Simulation summary

We ran DFT (r2SCAN) on the (100) face of nickel silicide (NiSi₆₄) (space group No. 215) (outermost layer NiSi₈, subsurface 8 Si, from the bulk band edges) and found that its EA is 4.38 eV. When the (012) face of Cs₂In₂(Te₄O₁₀)(TeO₃)₂ (space group No. 2) (outermost layer O, subsurface a half layer of Te, O, O and O, from the bulk band edges) is calculated with DFT (r2SCAN), the EA is 2.72 eV. When the (011̄8) face of magnesium cadmium selenide (MgCdSe₂) (space group No. 160) (outermost layer MgCdSe₂, subsurface MgCdSe₂, from the bulk band edges) is calculated with hybrid DFT (HSE06), the EA is 4.12 eV. We ran hybrid DFT (HSE06) on the (001) face of LiSrP₃O₉ (space group No. 2) (outermost layer O, subsurface P, O, O and 2 O, from the bulk band edges) and found that its EA is 3.25 eV.